Calculated properties

tetragonal UCr4C4 (#87) was studied in r2SCAN meta-GGA, where its bulk resistivity times mean free path along the axis where the product is largest equals 33.9 ×10⁻¹⁶ Ω m².
Within r2SCAN meta-GGA, rhombohedral Ba2AlTe3O12 (#166) is found to have a bulk resistivity times mean free path along the axis where the product is largest of 53.7 ×10⁻¹⁶ Ω m².
La2CuSnSe5 (Cmc21) was studied in r2SCAN+rVV10, where its bulk resistivity times mean free path along the axis where the product is largest equals 51.5 ×10⁻¹⁶ Ω m².
Within r2SCAN meta-GGA, orthorhombic ZrVW (#74) is found to have a bulk resistivity times mean free path along the axis where the product is largest of 13.1 ×10⁻¹⁶ Ω m².
Within r2SCAN meta-GGA, tetragonal Ag4SbTe (#123) is found to have a bulk resistivity times mean free path along the axis where the product is largest of 52.6 ×10⁻¹⁶ Ω m².
tetragonal Sr2CaAgN (#123) was studied in r2SCAN+rVV10, where its bulk resistivity times mean free path along the axis where the product is largest equals 22.6 ×10⁻¹⁶ Ω m².
Within r2SCAN meta-GGA, hexagonal TaNb2B6 (#191) is found to have a bulk resistivity times mean free path along the axis where the product is largest of 7.31 ×10⁻¹⁶ Ω m².
orthorhombic Ti6InSn (#38) was studied in r2SCAN meta-GGA, where its bulk resistivity times mean free path along the axis where the product is largest equals 41.3 ×10⁻¹⁶ Ω m².
tetragonal Co5Al2GeB2 (#127) was studied in r2SCAN meta-GGA, where its bulk resistivity times mean free path along the axis where the product is largest equals 36.5 ×10⁻¹⁶ Ω m² and its spin polarisation of the current equals 21 %.
hexagonal Y7Pt5In6Ge3 (#174) was studied in r2SCAN meta-GGA, where its bulk resistivity times mean free path along the axis where the product is largest equals 211 ×10⁻¹⁶ Ω m².
Within r2SCAN meta-GGA, monoclinic V2Pd3Pt4 (#12) is found to have a bulk resistivity times mean free path along the axis where the product is largest of 22.7 ×10⁻¹⁶ Ω m².
tetragonal UMnGa5 (#123) was studied in r2SCAN meta-GGA, where its bulk resistivity times mean free path along the axis where the product is largest equals 23.0 ×10⁻¹⁶ Ω m².
tetragonal Ba2MgIn3Ge4 (#115) was studied in r2SCAN meta-GGA, where its bulk resistivity times mean free path along the axis where the product is largest equals 202 ×10⁻¹⁶ Ω m².
Ti2RhSn (P4/mmm) was studied in r2SCAN meta-GGA, where its bulk resistivity times mean free path along the axis where the product is largest equals 30.8 ×10⁻¹⁶ Ω m².
Within r2SCAN meta-GGA, TiNi4Zn3 (Pmma) is found to have a bulk resistivity times mean free path along the axis where the product is largest of 31.9 ×10⁻¹⁶ Ω m².
orthorhombic Pd3Pt2Al (#65) was studied in r2SCAN meta-GGA, where its bulk resistivity times mean free path along the axis where the product is largest equals 13.0 ×10⁻¹⁶ Ω m².